At the EV93 level, the (110) surface plane of tetragonal BaY2Ag3 [No. 123] (5.2 Å film) (remark: doubtful) shows a near-Fermi-level density of states (DOS, window half-width ≈ 0.2 eV) of 1.188 states/eV per atom.

At the HSEsol level, an Ag-for-Ti substitution (AgTi) in tetragonal Ti2In5 [No. 127] (1 in 8) shows a near-Fermi-level density of states (DOS, window half-width ≈ 0.4 eV) of 0.480 states/eV per atom.

According to rev-vdW-DF2, triclinic Ge2SbAsF10 [No. 1] (remark: doubtful) has a hole eff. mass (directional harmonic avg.) of 4.958 mₑ.

At the r2SCAN meta-GGA level, Hf3Cu4Ge2 [P-62m] shows an atomic volume of 15 Å³ per atom.

At the DFT-LDA level, the (100) surface plane of orthorhombic Pd2Au3In8 [No. 65] (9.2 Å film) shows a near-Fermi-level density of states (DOS, window half-width ≈ 0.2 eV) of 0.410 states/eV per atom.

At the r2SCAN meta-GGA level, a Li-for-Al substitution (LiAl) (site 2 of 2) in rhombohedral aluminum carbide (1 in 16) shows a substitutional energy of 2.2 eV.

According to HSE06 hybrid DFT, a Sr-for-La substitution (SrLa) in tetragonal LaYRu2Si2 [No. 99] (12.5% Sr) has a near-Fermi-level density of states (DOS, window half-width ≈ 0.4 eV) of 0.480 states/eV per atom.

According to r2SCAN+D4, the (010) surface plane of monoclinic ordered Cd0.75Hg0.25S0.75Se0.25 [No. 8] (6.3 Å film) has an electron affinity of 4.1 eV.